{"formula": "TaNbS4", "sg": "P2/m", "xc": "r²SCAN+D3(BJ)", "calculated density [g/cm³]": 5.738, "mean nearest-neighbor separation [Å]": 2.463, "mean Ta–neighbor distance (6 nearest neighbors) [Å]": 2.461, "mean Nb–neighbor distance (6 nearest neighbors) [Å]": 2.477}